a 3-layer stack of α-In2Se3-type Ga2Se3 (fourfold side down) in AbBcA BaAcB AbBcA stacking, sites lettered from the bottom, anions in capitals by rev-vdW-DF2 (remark: not checked against measurements; rough, as the gap is nearly or fully closed) => difference in mean electrostatic potential at the atomic sites (layer 2 minus layer 1, counted from the bottom) -556.3 mV, difference in mean electrostatic potential at the atomic sites (layer 3 minus layer 2, counted from the bottom) -497.3 mV
AbA-BcB-AbA-BcB-CaC-BcB-stacked 6L WSe₂, site order: bottom to top, uppercase = anion by rev-vdW-DF2 (remark: not checked against measurements) => difference in mean electrostatic potential at the atomic sites (layer 2 minus layer 1, counted from the bottom) -40.9 mV, difference in mean electrostatic potential at the atomic sites (layer 3 minus layer 2, counted from the bottom) 50.5 mV, difference in mean electrostatic potential at the atomic sites (layer 4 minus layer 3, counted from the bottom) -52.1 mV, difference in mean electrostatic potential at the atomic sites (layer 5 minus layer 4, counted from the bottom) -51.7 mV, difference in mean electrostatic potential at the atomic sites (layer 6 minus layer 5, counted from the bottom) 41.0 mV
a 4-layer stack of GaS in AbbA BaaB AbbA BaaB stacking, sites lettered from the bottom, anions in capitals by optB86b-vdW (remark: not checked against measurements) => difference in mean electrostatic potential at the atomic sites (layer 2 minus layer 1, counted from the bottom) 7.5 mV, difference in mean electrostatic potential at the atomic sites (layer 3 minus layer 2, counted from the bottom) 0.0 mV, difference in mean electrostatic potential at the atomic sites (layer 4 minus layer 3, counted from the bottom) -7.5 mV
MoS₂ stack of 6 layers with layer stacking AbA BcB CaC AbA CaC BcB, sites lettered from the bottom, site order: bottom to top, uppercase = anion by HSE06 on r²SCAN+rVV10 geometries (remark: not checked against measurements) => difference in mean electrostatic potential at the atomic sites (layer 2 minus layer 1, counted from the bottom) -43.2 mV, difference in mean electrostatic potential at the atomic sites (layer 3 minus layer 2, counted from the bottom) -51.3 mV, difference in mean electrostatic potential at the atomic sites (layer 4 minus layer 3, counted from the bottom) -50.7 mV, difference in mean electrostatic potential at the atomic sites (layer 5 minus layer 4, counted from the bottom) 50.1 mV, difference in mean electrostatic potential at the atomic sites (layer 6 minus layer 5, counted from the bottom) 43.1 mV
4L GaSe (stacking sequence AbbA CaaC BccB CbbC, from the bottom), site order: bottom to top, uppercase = anion by optB86b-vdW (remark: not checked against measurements) => difference in mean electrostatic potential at the atomic sites (layer 2 minus layer 1, counted from the bottom) 35.7 mV, difference in mean electrostatic potential at the atomic sites (layer 3 minus layer 2, counted from the bottom) 24.3 mV, difference in mean electrostatic potential at the atomic sites (layer 4 minus layer 3, counted from the bottom) -12.2 mV